{"formula": "ScZn2SbS5O", "sg": "P1, triclinic", "xc": "SCAN+rVV10", "calculated band gap [eV]": 0.6}